Computed values

Compound	Symmetry	Method	Logarithmically averaged phonon energy ħω_log including SOC [meV]	λ × mean-squared phonon energy with spin-orbit interaction [meV²]
LuAgPb	F$\bar{4}$3m	PBEsol	8.7	12